DFT results

formula & space group & method & computed band gap [eV] \\
\hline
monoclinic CsSb₂F₁₁ & P2₁/c & hybrid DFT (HSE06) & 7.19 \\
trigonal AlCrF₆ & P3̄1c & hybrid DFT (HSE06) & 5.93 \\
monoclinic C₇H₆N₄Zn & C2/c & hybrid DFT (HSE06) & 5.19 \\
NaTi4O8 & P-1 & hybrid DFT (HSE06) & 1.04 \\
tetragonal LaFeO₄ & I4₁/amd & hybrid DFT (HSE06) & 1.70 \\
monoclinic Na₄TlF₅ & C2/m & hybrid DFT (HSE06) & 3.98 \\
monoclinic C₃₄H₂₀ & C2 & hybrid DFT (HSE06) & 2.89 \\
CuMgPu2O8 & Cmmm & hybrid DFT (HSE06) & 2.16 \\
trigonal CeGdO₂S & P3m1 & DFT (r2SCAN) & 0.51 \\
monoclinic Cs₃La₂NpS₆ & C2/m & hybrid DFT (HSE06) & 1.95 \\
C13H15ClO7 & P1 & r²SCAN+rVV10 & 2.41 \\
orthorhombic YMnGa₂ & Cmcm & DFT (r2SCAN) & 0.00 \\